First-principles data

Within LAK on r2SCAN geometries, InAlP₂:C (space group P-4m2) with C substituting 6.25% of P, [C_P] = 1.4×10²¹ cm⁻³ (neutral dopants arranged periodically in an ordered alloy, fixed undoped r2SCAN cell, without spin-orbit interaction) (remark: not checked against measurements) is found to have an energy of the conduction valley at 0.21 along Γ→Z above the CBM, undoped host of 0.137 eV, a Δ(E_valley − E_CBM) on doping for the conduction valley at fraction 0.21 from Γ toward Z of -0.057 eV, a separation of the R conduction valley above the conduction band edge in the pristine host of 0.324 eV and a change on doping in the energy of the conduction valley at R relative to the band edge of -0.080 eV.